formula, space group, method, remark, formation energy from the elements [eV per atom]
Ca2RuZnO6, #87, HSE06, -, -1.81
half-Heusler ZrPdGe, -, SevenNet-0+D3(BJ) (machine-learned potential), -, -0.75
Pb4MgS3Se2, #107, HSE06, -, -0.72
TaNi6Ga, P-6m2, SCAN+rVV10, -, -0.27
Cd2Zn2Se3Te, #5, PET-MAD-S 1.6 (machine-learned potential), -, -0.75
A15 V3Pb, Pm-3n, RPA@r2SCAN, -, 0.12
Hf2RhNi, #123, r²SCAN, -, -0.63
IrAl4, R-3m, PET-OMat-S (machine-learned potential), -, -0.27
Ti6TaMoGe4, C2/m, r²SCAN, -, -0.52
SnPt2S2Se4, C2/m, SCAN+rVV10, -, -0.52
CaYPt2, Amm2, LDA, doubtful: it includes the strain energy of another functional's geometry, -1.05
Hg5S4Se, Cm, SevenNet-0 (machine-learned potential), -, -0.14